Simulation summary

[r2SCAN] YCuSe2 (space group P3m1, No. 156): calculated density = 5.59 g cm⁻³, energy relative to competing phases = 12 meV per atom; vs measured: YCuSe2 (trigonal, P-3): density = 5.57 g/cm³ (X-ray)
[r2SCAN] TaW4Sb (space group I4/mmm, No. 139): average volume per atom = 19.3 Å³/atom
[the study of doping limits (r2SCAN, against HSE06's band edges)] Zr3Sn7O20 (space group P2/m): n-type Fermi-level limit below EC = -1.23 eV
[r2SCAN+rVV10] AcCuAs2 (space group I4/mmm), (112) surface: surface energy γ = 1.06 J/m2
[HSE06] Ti3O3(AsO4)2 (space group C2/c, No. 15): enthalpy of formation = -2.32 eV per atom
[r2SCAN] Hf2SiC(10-11) surface (space group P63/mmc, No. 194): WF = 3.92 eV
[r2SCAN+rVV10, against HSE06's band edges] β-SiC, H interstitial defect (H_i): donor depth below Ec = 0.43 eV, acceptor energy level EA measured from the top of the valence band = 1.79 eV, depth of the deepest CTL from the closest band edge = 0.43 eV, H⁺ interstitial formation energy at the valence band edge = 1.26 eV
[r2SCAN+rVV10] CrTa2Re2O15 (space group C2, No. 5): enthalpy of formation = -2.14 eV per atom
[r2SCAN] LuTi2Ni4Pd5 (space group P4/mmm, No. 123): calculated density = 10.31 g cm⁻³, energy relative to competing phases = 114 meV per atom, E_coh = 4.95 eV per atom, total density of states (TDOS) at EF = 0.26 per eV per atom
[r2SCAN] Ba3GeO5 (space group I4/mcm, No. 140): average volume per atom = 17.3 Å³/atom
[r2SCAN] KAlSi (space group P63/mmc): G = 26 GPa, elastic modulus (E) = 63 GPa
[vdW-DF3-opt2] Ta2S (space group P4/nmm, No. 129): calculated density = 13.00 g cm⁻³, energy relative to competing phases = 38 meV per atom, total density of states (TDOS) at EF = 0.64 per eV per atom
[r2SCAN] Ac2BiO2 (space group I4/mmm, No. 139): average volume per atom = 26.1 Å³/atom
[LDA] ThPdSn (space group Pnma): calculated density = 11.31 g cm⁻³, energy relative to competing phases = 39 meV per atom, total density of states (TDOS) at EF = 0.63 per eV per atom
[r2SCAN] Ta2MoS6 (space group P63/mcm, No. 193): enthalpy of formation = -1.11 eV per atom
[r2SCAN0] Mg2SiO4 (space group Fd-3m, No. 227): net magnetic moment μ = 0.00 Bohr magnetons per atom
[HSE06] Ca7La16BeSn8O48 (space group P1, No. 1): average volume per atom = 14.3 Å³/atom
[r2SCAN] SrTm2O4(001) surface (space group Cmcm, No. 63): surface energy γ = 1.24 J/m2
[r2SCAN] Zr3Hg2C2 (space group R-3m, No. 166): average volume per atom = 17.3 Å³/atom
[r2SCAN+rVV10] CsBa2PCl2 (space group P63/mmc, No. 194): net magnetic moment μ = 0.00 Bohr magnetons per atom
[r2SCAN] CaY3Ge3 (space group R3c, No. 161): bulk modulus B = 63 GPa
[r2SCAN] TiMnCo (space group Cmcm), (011) surface: surface energy γ = 2.46 J/m2
[r2SCAN with the RPA's correction] rock-salt ZrC (space group Fm-3m), neutral C vacancy: formation energy of a neutral C vacancy including the random phase approximation correction = 1.29 eV
[r2SCAN] BaLu2S4 (space group Cmcm, No. 63): calculated density = 5.89 g cm⁻³, energy relative to competing phases = 34 meV per atom, E_coh = 5.59 eV per atom; vs measured: BaLu2S4 (CaFe2O4 type, Pnma): density = 5.99 g/cm³ (X-ray density)